Formula	Space group	Method	Result
Cs5Ac2F12	C2/m	r2SCAN	mean Bader charge (Cs) 0.92 e; mean Bader charge (Ac) 2.47 e; mean Bader charge (F) -0.80 e
KRb2S4Sb	I-42m, No. 121	r2SCAN+rVV10	mean Bader charge (Rb) 0.82 e; mean Bader charge (K) 0.82 e; mean Bader charge (Sb) 1.62 e; mean Bader charge (S) -1.02 e
ScNiAl2	Cmcm	r2SCAN	mean Bader charge (Sc) 1.52 e; mean Bader charge (Ni) -3.32 e; mean Bader charge (Al) 0.90 e
Al3CuTi12	P4/mmm, No. 123	r2SCAN	mean Bader charge (Ti) 0.49 e; mean Bader charge (Cu) -1.78 e; mean Bader charge (Al) -1.36 e